Calculated properties

- Na3Li3Cl4I2 (P2/m): DFT-PBEsol volume 22.4 Å³ per atom
- ordered Hf<sub>0.25</sub>Zr<sub>0.75</sub>O<sub>2</sub> (P-4m2), neutral Hf-site vacancy, 48-atom cell: DFT-PBE net spin moment of the cell 4.001 μB, largest spin moment on one atom 0.556 μB
- ordered PtGe<sub>0.5</sub>Si<sub>0.5</sub> (100) (Pmn2<sub>1</sub>), 7.3 Å film: DFT (LDA) (remark: doubtful: it includes the strain energy of another functional's geometry) surface energy 1.77 J/m²
- gallium telluride (GaTe) (P-3m1), Si on the Ga site, 1 in 18: DFT-PBE substitution energy 0.97 eV
- ordered Ge<sub>0.5</sub>Si<sub>0.5</sub>O<sub>2</sub> (Cmmm): DFT-PBE volume 8.9 Å³ per atom
- MnNbP<sub>2</sub> (10-10) (P-3m1), 5.7 Å film: MACE-MPA-0 (machine-learned potential) surface energy 1.37 J/m²
- ordered Mg<sub>0.5</sub>Zn<sub>0.5</sub>Al<sub>2</sub>O<sub>4</sub> (F-43m), neutral Al-site vacancy, 28-atom cell, from the pure elements: PBE+D3(BJ) (remark: doubtful: it includes the strain energy of another functional's geometry) defect formation energy 11.96 eV
- antimony trisulfide (Sb<sub>2</sub>S<sub>3</sub>) (R-3m), sheet, 1 layer: PBE+D3 electron affinity 5.24 eV